vdW-DF3-opt2 predicts that cubic silicon pyrophosphate (Pa-3, no. 205) has a calculated minimum direct energy gap of 5.62 eV.